1. Mg diffusion along the (10-12)[1-210] symmetric tilt grain boundary in hcp Ru: RPBE (remark: the same calculation in r2SCAN missed its lab check) segregation energy referenced to the solute's lowest-energy site in bulk Ru (negative values favor segregation) -0.58 eV